Simulation summary

Formula, Space group, Theory, Alloy formation enthalpy from the Pm parent compounds SnPb₅SeTe₅ and SnPb₅SeS₅ [meV per atom]
Pb₅SnSeTe₂S₃, Pm, PBEsol, 50.99
SnPb5SeTeS4, Pm, HSE06, 20.55